DFT results

zinc-blende InP in F-43m, S on P's site next to interstitial H, in its lowest form at each charge
functional: hybrid DFT (HSE06)
change in formation energy at a hydrostatic volume change of -1.5% (charge 0): 38 meV
change in formation energy at a hydrostatic volume change of +1.5% (charge 0): -41 meV
change in formation energy at -2% biaxial strain in the (001) plane in the most favourable orientation (charge 0): 47 meV
change in formation energy at +2% biaxial strain in the (001) plane in the most favourable orientation (charge 0): -49 meV
change in formation energy at -1% strain under uniaxial stress along [110] in the most favourable orientation (charge 0): 7 meV
change in formation energy at +1% strain under uniaxial stress along [110] in the most favourable orientation (charge 0): -18 meV

otherwise clean Si(001)-2×1 with rebonded SB steps, reaction Br* + H* → HBr(g) (recombinative desorption) at the two atoms of the upper terrace's last dimer (Si-Br and Ge-H), 4.73 nm² cell
functional: rev-vdW-DF2//r2SCAN+rVV10
remark: r2SCAN+rVV10 missed its lab check on barriers; a structure isn't fully relaxed; no saddle was found; other bonds change too; the steps were kept buckled, though a level form with spins is lower in some methods
activation barrier: 2.13 eV
overall barrier (largest rise from any state to a later one, desorption included): 2.13 eV

amorphous In-Zn oxide (In:Zn = 1:1), H atom (neighbours Zn at 1.59 Å (which has 3 O), Zn at 1.78 Å (3 O); nearest O at 2.58 and 2.63 Å) at an O vacancy with one H 2.2 Å away (charge -1; as H on metal; the missing O was bonded to 2 In and 1 Zn; the metals nearest to the vacant site are In at 1.6 Å, In at 1.8 Å, Zn at 2.3 Å, In at 3.2 Å and In at 3.3 Å)
functional: LAK on r2SCAN geometries
remark: such values missed their lab check, which had only other elements; a learned potential made the glass; the structure isn't a minimum in HSE06; it may ionize in a larger cell; metals trap two of the electrons, and in HSE06 such forms are almost never as stable as charge +1
quadrupole coupling C_Q of ²H: 0.055 MHz
field-gradient asymmetry η: 0.59

antipolar Pbca-Hf0.5Zr0.5O2 with 3.12% of the host cations replaced by scandium and 3.12% by phosphorus, fully relaxed, single Hf15Zr15ScPO64 SQS
functional: DFT-PBEsol
remark: not checked against measurements
energy relative to the polar Pca21 phase: -1.8 meV per formula unit